First-principles data

Calculations on Ce3Y5N8 (R-3m) with r²SCAN yield a site moments (Ce) of 0.52 μB.
Calculations on orthorhombic Cr5Co6Ru (#65) with r²SCAN yield a site moments (Ru) of 1.09 μB.
Calculations on C12H36Cl2MoP4 (I-42m) with r2SCAN+rVV10 yield a site moments (Mo) of 1.24 μB and a site moments (Cl) of 0.07 μB.
Calculations on tetragonal Co2NiPt9 (#123) with r²SCAN yield a site moments (Co) of 2.29 μB and a site moments (Ni) of 0.96 μB.
Calculations on K2PaBr6 (P21/c) with r2SCAN+rVV10 yield a site moments (Pa) of 0.96 μB.
With r2SCAN+rVV10, we obtain for monoclinic TlAg2PdBr8 (#10) a site moments (Pd) of 0.57 μB.
Calculations on orthorhombic BaCuCrTe3 (#63) with r2SCAN+rVV10 yield a site moments (Cu) of -0.04 μB and a site moments (Cr) of 3.38 μB.
Calculations on monoclinic RbMoBr3Cl3 (#8) with r2SCAN+U+rVV10 yield a site moments (Mo) of 0.86 μB.
With r2SCAN+U+rVV10, we obtain for triclinic Cs2MoBrCl6 (#2) a site moments (Mo) of 1.36 μB and a site moments (Br) of -0.52 μB.
With r²SCAN, we obtain for tetragonal CuAmOTe (#129) a site moments (Cu) of -0.04 μB, a site moments (Am) of 5.54 μB, a site moments (O) of -0.08 μB and a site moments (Te) of -0.05 μB.
With r²SCAN, we obtain for orthorhombic Fe4Pd3Pt (#51) a site moments (Pt) of 0.41 μB.
Calculations on trigonal NaMnCrCl6 (#163) with r2SCAN+U yield a site moments (Mn) of 4.50 μB and a site moments (Cr) of 2.76 μB.
Calculations on MnCoAs (P-62m) with r²SCAN yield a site moments (Mn) of 3.67 μB and a site moments (Co) of 0.73 μB.
With r²SCAN, we obtain for FePd5Au2 (I4/mmm) a site moments (Fe) of 3.60 μB and a site moments (Au) of 0.05 μB.
Calculations on Ba2PuTaO6 (Fm-3m) with r²SCAN yield a site moments (Pu) of 4.26 μB and a site moments (Ta) of 0.03 μB.
Calculations on hexagonal BaSrCo2O6 (#187) with r2SCAN+U yield a site moments (Co) of 0.96 μB.
Calculations on orthorhombic SrMnO(BO3) (#62) with r2SCAN+U yield a site moments (Mn) of 3.29 μB.
Calculations on cubic VCoRhGa (#216) with r²SCAN yield a site moments (V) of 0.42 μB, a site moments (Co) of 1.57 μB and a site moments (Rh) of 0.13 μB.
Calculations on monoclinic CuPdP2O7 (#15) with r2SCAN+U yield a site moments (Cu) of 0.75 μB.
Calculations on orthorhombic W3MnB3 (#63) with r²SCAN yield a site moments (Mn) of 1.84 μB.
With r²SCAN, we obtain for monoclinic Ba8AuZn2 (#12) a site moments (Zn) of 0.07 μB.
With r²SCAN, we obtain for orthorhombic FeCo6Ni5 (#71) a site moments (Fe) of 2.98 μB.
With r²SCAN, we obtain for tetragonal VCrGa (#107) a site moments (V) of 1.84 μB, a site moments (Cr) of -2.13 μB and a site moments (Ga) of 0.05 μB.
With r²SCAN, we obtain for orthorhombic ZrMnNi (#74) a site moments (Zr) of -0.63 μB, a site moments (Mn) of 3.26 μB and a site moments (Ni) of 0.49 μB.
With r²SCAN, we obtain for cubic Fe2MnAl (#216) a site moments (Mn) of 3.31 μB and a site moments (Al) of -0.12 μB.
With r²SCAN, we obtain for tetragonal Mn2NiRh5B2 (#127) a site moments (Ni) of 1.03 μB.
Calculations on orthorhombic Ti6Fe5Cu (#71) with r²SCAN yield a site moments (Cu) of -0.07 μB.
Calculations on trigonal MgInNpBr6 (#163) with r2SCAN+U yield a site moments (Np) of 3.78 μB.
Calculations on orthorhombic MnFe5Co6 (#71) with r²SCAN yield a site moments (Mn) of 3.39 μB.
Calculations on orthorhombic LiCoP3O9 (#19) with r2SCAN+U yield a site moments (Co) of 2.65 μB.
With r2SCAN+U, we obtain for monoclinic CsBe2PuF8 (#5) a site moments (Pu) of 4.42 μB.
With r²SCAN, we obtain for hexagonal La3Y2Ge3 (#193) a site moments (La) of 0.19 μB, a site moments (Y) of 0.23 μB and a site moments (Ge) of -0.05 μB.